HSE06 hybrid DFT gives HfSTe (space group P-6m2) a computed bandgap energy of 0.00 eV.